DFT results

reaction Rh(cod)(Cp)* → Rh(cod)* + (Cp)* on Rh(111) precovered with 1.3 (Cp) per nm², 1.57 nm² cell, cod: 1,5-cyclooctadiene; r2SCAN+rVV10//rev-vdW-DF2 (remark: the same calculation in rev-vdW-DF2 missed its lab check on clean surfaces' barriers; the path may rise further; only an estimate, as no saddle converged; the slab's lower magnetic state isn't used); activation energy from the adsorbed reactant 0.63 eV
reaction Ru(cymene)(tmm)* → Ru(cyclo[C(CH(CH3)2)CHCHC(CH2)CHCH])(tmm)* + H* on Ru(0001) precovered with 5.0 O per nm², 1.59 nm² cell, cymene: p-cymene, tmm: trimethylenemethane; r2SCAN+rVV10//rev-vdW-DF2 (remark: the same calculation in rev-vdW-DF2 missed its lab check on clean surfaces' barriers); activation energy from the adsorbed reactant 0.48 eV; transition-state energy relative to that on the clean surface, both referenced to the gas phase 0.53 eV
cyclo[C(CHCH2)CHCHCHCH]* -> cyclo[C(CHCH2)CCHCHCH]* + H* on Al-terminated NiAl(100); r2SCAN+rVV10//rev-vdW-DF2 (remark: the same calculation in rev-vdW-DF2 missed its lab check); activation energy from the adsorbed reactant 2.21 eV
the reaction CHCCHC* → 2 CHC* on Ir(100); optB88-vdW//rev-vdW-DF2 (remark: the same calculation in rev-vdW-DF2 missed its lab check); activation energy from the adsorbed reactant 1.40 eV
bond scission N2O* → NO* + N* on Mo(110) bearing 1.1 coadsorbed toluene per nm², 1.75 nm² cell; r2SCAN+rVV10//rev-vdW-DF2 (remark: the same calculation in rev-vdW-DF2 missed its lab check on clean surfaces' barriers; an adsorbed state may be short-lived; it may split as it lands; the top lies below the separated reactants or products); activation energy from the adsorbed reactant -0.05 eV
reaction Ir(PF3)* → Ir* + PF3* on Si-terminated IrSi(011) (axes b < a < c) precovered with 10.2 P per nm², 1.57 nm² cell; r2SCAN+rVV10//rev-vdW-DF2 (remark: the same calculation in rev-vdW-DF2 missed its lab check on clean surfaces' barriers); activation energy from the adsorbed reactant 1.96 eV; transition-state energy relative to that on the clean surface, both referenced to the gas phase -0.45 eV
reaction Zr(CH2)(CH3)Cp2* → Zr(CH3)Cp2* + CH2* on Si-terminated ZrSi2(021) (axes c < a < b); RPBE//rev-vdW-DF2; activation energy from the adsorbed reactant 0.76 eV
the reaction Al(CH3CH(CH2)CH3)Cl* → AlCl* + CH3CH(CH2)CH3* on Al/Cu-terminated θ-CuAl2(101); RPBE//rev-vdW-DF2; activation energy from the adsorbed reactant 0.80 eV
dissociation of adsorbed cyclo[C(CH2CH3)(SiI)CHCHCHCH] into adsorbed EtCp and adsorbed SiI on Ni/Si-terminated NiSi(010), with axes b < a < c; optB88-vdW//rev-vdW-DF2 (remark: the same calculation in rev-vdW-DF2 missed its lab check); activation energy from the adsorbed reactant 1.10 eV
loss of CH3 from adsorbed Al(CH3)2Cl, giving Al(CH3)Cl* and CH3*, on Al-terminated RuAl(100) already carrying 1.9 PF3 per nm², 1.07 nm² cell; r2SCAN+rVV10//rev-vdW-DF2 (remark: the same calculation in rev-vdW-DF2 missed its lab check on clean surfaces' barriers; an adsorbed state may be short-lived; the surface itself rearranges); activation energy from the adsorbed reactant 0.86 eV
surface reaction Si2Cl6(ad) → SiCl2SiCl3(ad) + Cl(ad) on the Si termination of tetragonal MoSi2(112) in the presence of preadsorbed Si (16.9 atoms per nm²), 1.24 nm² cell; r2SCAN+rVV10//rev-vdW-DF2 (remark: the same calculation in rev-vdW-DF2 missed its lab check on clean surfaces' barriers; the surface itself rearranges; the layer rearranges into a lower form than its reference; the layer has a lower arrangement that the search missed; counts from the reactant's rearranged layer; DFT didn't follow the whole path); activation energy from the adsorbed reactant 0.25 eV
splitting of chemisorbed AlH2(CH2CHCH2) into adsorbed AlH(CH2CHCH2) and a hydrogen adatom on Al-terminated Ni2Al3(10-11); RPBE//rev-vdW-DF2 (remark: the barrier may be too low, as DFT didn't follow the whole path); activation energy from the adsorbed reactant 0.56 eV; E_TS − E(gas-phase reactant) -1.22 eV